Calculated properties

HSE06+D3(BJ) run on Cl on S's site with added H near the interface of amorphous HfO2 on monolayer MoS2, 1.3 Å from interface 1, on the MoS2 monolayer side (remark: one site in one model; this method missed its lab check) finished: isotropic hyperfine coupling constant A_iso of the 95Mo nucleus with the most spin density, charge state -1 = 53.8 MHz